Computed values

Compound, Case, Theory, Remark, Log10 of the rate constant in s⁻¹ (200 °C), Log10 of the rate constant in s⁻¹ (300 °C), Log10 of the rate constant in s⁻¹ (400 °C)
outward migration of atomic nitrogen at the aluminum-terminated (100) surface of RuAl, "the most weakly bound atom of an adsorbed layer of 5.6 N atoms/nm² (4 per cell), with the others left on the surface, from its most stable site 2.15 to 4.3 Å deep to that up to 2.15 Å deep", r²SCAN+rVV10 + harmonic transition-state theory on rescaled rev-vdW-DF2 geometries and vibrations, not checked against measurements, -8.3, -4.6, -1.9